DFT results

[r²SCAN] Cu3F2Br4 in #139: density of states within about 0.2 eV of the Fermi level = 0.676 states/eV per atom
[GGA-PBEsol] TeMoO6 in #25 (remark: doubtful): density of states within about 0.2 eV of the Fermi level = 0.081 states/eV per atom
[DFT-LDA] PbSiGe in #8: density of states within about 0.2 eV of the Fermi level = 0.123 states/eV per atom
[GGA-PBE] Cu3Al5 in #25, [001] axis strained uniaxially by -1.5%: density of states within about 0.2 eV of the Fermi level = 0.336 states/eV per atom, uniaxial stress, positive in tension = -0.973 GPa
[GGA-PBE] SnSi2Ge3 in P3m1, at 3 GPa: density of states within about 0.2 eV of the Fermi level = 0.052 states/eV per atom
[TPSS] Ta2CN in #12: density of states within about 0.2 eV of the Fermi level = 0.305 states/eV per atom
[GGA-PBEsol] MgCePd in #189: density of states within about 0.2 eV of the Fermi level = 2.736 states/eV per atom, spin polarisation near the Fermi level = 57.89 %, largest spin moment on one atom = 0.621 μB
[RPBE] V2Se5 in #139: density of states within about 0.2 eV of the Fermi level = 0.737 states/eV per atom